First-principles data

Within r2SCAN, TbCo3B2 (P6/mmm) is found to have a first-neighbor distance r(Co–B) of 2.07 Å and a first-neighbor distance r(Tb–B) of 2.91 Å. Li3PuCl8 (R-3m) was studied in r2SCAN+rVV10, where its first-neighbor distance r(Li–Cl) equals 2.42 Å and its first-neighbor distance r(Pu–Cl) equals 2.52 Å. Au2 Ba1 Ge1 (I$\bar{4}$m2) was studied in r2SCAN, where its first-neighbor distance r(Au–Ge) equals 2.55 Å and its first-neighbor distance r(Ba–Ge) equals 3.38 Å. Within r2SCAN, Ba1 Ca2 Ga2 Ge2 (Immm) is found to have a first-neighbor distance r(Ga–Ge) of 2.54 Å, a first-neighbor distance r(Ca–Ge) of 3.08 Å and a first-neighbor distance r(Ba–Ga) of 3.43 Å.